Task: estimate the LAK on r2SCAN geometries result for an O atom (bonded to 2 In, 1 Ga and 1 Zn; 2.70 Å from the defect) at an O vacancy holding one H (charge -1; as H on metal; the missing O was bonded to 1 In and 2 Ga; nearest metals Ga at 1.6 Å, Ga at 1.8 Å, In at 2.3 Å, Zn at 3.2 Å and Zn at 3.2 Å) in InGaZnO4 in a low-density amorphous state at 4.75 g/cm³ (remark: such values missed their lab check; a learned potential made the glass; metals trap two of the electrons, and in HSE06 such forms are almost never as stable as charge +1).
Answer: ¹⁷O QCC (C_Q) 3.71 MHz